DFT results

## TlAlPAs [P3m1], neutral thallium self-interstitial, 36-site supercell, all Δμ = 0 relative to the elemental phases
DFT (PBE) results
remark: doubtful: it includes the strain energy of another functional's geometry
formation energy: 2.6 eV

## (11-20) ordered Sn0.25Si0.25Ge0.5 surface [R3m], 4.1-Å-thick slab passivated with hydrogen
DFT (PBE) results
ionization energy: 4.9 eV

## CsAlS2 [C2/c]
PBE0@PBE results
theoretical band gap: 5.2 eV

## In2GaAlN4 [I-4]
DFT (PBE) results
lattice constant a: 4.782 Å
lattice constant c: 9.374 Å
density: 5.925 g/cm³
mean distance to the nearest neighbour: 1.988 Å
mean distance from Al to its 4 nearest neighbours: 1.913 Å

## InGaAsSb [P3m1], (11-20) surface, 8.7 Å film
DFT (PBEsol) results
electron affinity: 4.0 eV

## Ti2SnN3Br [P4/mmm], neutral missing nitrogen atom (5-fold site), periodic cell with 28 atoms
DFT (PBEsol) results
mean outward shift of the defect site's first shell of neighbours: -0.025 Å
largest shift of a host atom: 0.763 Å

## (10-10) MoNbAs2 surface [P-3m1], film 5.8 angstroms in thickness
DFT (PBEsol) results
density of states within about 0.2 eV of the Fermi level: 0.937 states/eV per atom

## BiSbSe2Te [R-3m]
PBE+D3(BJ) results
theoretical band gap: 0.3 eV
measured: BiSbSe2Te (phase not stated): band gap 0.3 eV (single crystal, approximate, bulk gap of topological insulator)